the gas-phase oxidative addition RhCl(PF3)2 + H2 → RhH2Cl(PF3)2 / ωB97M-V//ωB97X-D3(BJ) (remark: this method missed its lab check on activation energies) / H(TS) − ΣH(isolated starting reactants) at 298 K for step 2 of 2 on the singlet path: -43.2 kJ/mol
bare copper(111), reaction [C4H9S]* + Hf(OtBu)4 → OtBu* + [C4H9S]Hf(OtBu)3* (Hf(OtBu)4 = tetrakis(tert-butoxo)hafnium) at a full inhibitor layer of butanethiol (bound by BuSH → C4H9S* + ½ H2; 6.1 per nm²), less one molecule per cell,, 1.48 nm² surface unit cell / rev-vdW-DF2//r2SCAN+rVV10 (remark: not checked against measurements; a product has no bond to the surface, and might desorb; a surface atom is drawn up, over an unknown barrier) / E(adsorbed products) − E(separated reactants): 1.79 eV
sapphire (alumina), F-H pair (F_O–H_i), lowest-energy structure taken separately for each charge / HSE06 (remark: not checked against measurements) / lowest eigenvalue of the elastic dipole tensor in charge state 0 (positive for lattice expansion): 4.3 eV / intermediate eigenvalue of the elastic dipole tensor in charge state 0 (positive for lattice expansion): 7.5 eV / elastic dipole tensor, max. principal value (q = 0, > 0 for expansion): 14.7 eV
clean GaN(11-20), reaction GeH4(g) → GeH3* + H* (dissociative adsorption; GeH3 goes to the Ga atom and H to the N atom) at two bonded surface atoms (bare Ga and bare N), 1.14 nm² cell / HSE06-D3(BJ)//r2SCAN+rVV10 (remark: not checked against measurements) / reactant adsorption energy (negative if bound): -0.62 eV / reaction energy relative to the separated reactants: -1.88 eV
the gas-phase ligand exchange Ir(acac)(cod) + AlH3 → IrH(cod) + AlH2(acac), acac: acetylacetonate, cod: 1,5-cyclooctadiene / PBE0-D3(BJ)//ωB97X-D3(BJ) (remark: not checked against measurements) / H(TS) − ΣH(isolated starting reactants) at 298 K for step 2 of 2 on the singlet path: -176.9 kJ/mol
surface reaction Ru(PF3)3_ads → Ru(PF3)2_ads + PF3_ads over Ru(0001) / rev-vdW-DF2 (remark: an earlier saddle may be higher) / Ru-P separation at the saddle point for the dissociating bond: 3.30 Å / absolute value of the transition-state imaginary frequency, frozen slab: 40 1/cm / net charge on the adsorbate at the saddle point (Bader partitioning): -0.26 e / zero-point vibrational energy correction to the forward reaction barrier: -0.03 eV
substitutional nitrogen impurity (N_O) in amorphous In-Ga-Zn-O of composition In:Ga:Zn = 10:1:1, 3-fold O site, pre-defect bonds to In of 2.09/2.15/2.18 Å / r2SCAN (remark: a learned potential made the glass; not checked against measurements, and a related check on crystals missed; a single hole may be bound too weakly; one site in one model) / donor ionization energy (+/0): 0.57 eV / E_CBM - E(0/−): 0.05 eV / E(+/0) - E_VBM: 0.46 eV / acceptor ionization energy (0/−): 0.98 eV
N2/Rh(111), clean surface, not dissociated, surface concentration 1.01E14 cm-2 / vdW-DF2 (remark: the same calculation in r2SCAN+rVV10 missed its lab check) / adsorption energy, defined as E(adsorbate/surface) − E(surface) − E(free adsorbate): -0.39 eV
amorphous Si3N4 with 4.3 NH2 and 4.3 NH per nm², C atom (in C5HF6O2, which has no bond to the surface; bonded to H and 2 C) of reacted hexafluoroacetylacetone (enol) (split into C5HF6O2 (with no bond to the surface) and H (on N)), coverage 0.86 per nm² / HSE06 ΔSCF on r2SCAN+rVV10 geometries (remark: not checked against measurements; one small patch, and a learned potential made the glass; the surface is metastable, as it has a lower form; other products may be lower) / C 1s BE shift from C bonded to H and 2 C in Hhfac vapor: -3.43 eV
N-vacancy defect near the interface between Si3N4 and Si(111), 3.6 Å from interface 2 on the amorphous Si3N4 side, bonded to 3 Si atoms, EF at the valence-band top of Si, relative to molecular N2 / HSE06 (remark: one site in one model; the carrier is trapped on other atoms nearby; not converged with the cell's size; not checked against measurements) / ΔEf, charge state +2: 1.63 eV / ΔEf, charge state 0: 2.72 eV
amorphous In-Zn oxide (In:Zn = 1:5), O atom (bonded to 1 In and 3 Zn; 2.73 Å from the defect) at interstitial H (charge -1; as H on metal; nearest metals Zn at 1.6 Å, In at 2.1 Å, Zn at 2.6 Å, Zn at 3.2 Å and Zn at 3.2 Å) / r2SCAN (remark: such values missed their lab check; a learned potential made the glass; usually not the lowest form at this charge) / ¹⁷O QCC (C_Q): 1.93 MHz / quadrupolar asymmetry parameter ηQ: 0.72
Hf(HN(CH3)2)(N(CH3)2)3(NH2) adsorbed on Hf/N-terminated HfN(100) / RPBE//rev-vdW-DF2 (remark: the same calculation in rev-vdW-DF2 missed its lab check; the program warned about an electronic state) / formation energy referenced to solid Hf and gas-phase CH4, NH3 and H2: 6.80 eV